DFT results

We ran r²SCAN on Ba5Mg4Ag (space group P4/mmm) and found that its EFG tensor eigenvalue Vzz for Ag is -2.55 ×10²¹ V/m² and its EFG asymmetry parameter η at the Ag site is 0.00.

We ran r²SCAN on Y2RuGa3 (space group P6_3/mmc) and found that its EFG tensor eigenvalue Vzz for Ga is -8.93 ×10²¹ V/m², its EFG asymmetry parameter η at the Ga site is 0.15, its Ga quadrupolar coupling magnitude is 36.9 MHz and its highest ν_NQR(Ga) is 18.5 MHz.

When Na3NpSn2Te6 (space group C2/m) is calculated with r2SCAN+rVV10, the EFG tensor eigenvalue Vzz for Sn is -0.79 ×10²¹ V/m² and the EFG asymmetry parameter η at the Sn site is 0.24.

We ran r²SCAN on TlRu(PO4)2 (space group R-3) and found that its EFG tensor eigenvalue Vzz for Tl is 8.65 ×10²¹ V/m², its EFG asymmetry parameter η at the Tl site is 0.01, its EFG tensor eigenvalue Vzz for Ru is -1.48 ×10²¹ V/m², its EFG asymmetry parameter η at the Ru site is 0.44, its Ru quadrupolar coupling magnitude is 16.5 MHz and its highest ν_NQR(Ru) is 4.78 MHz.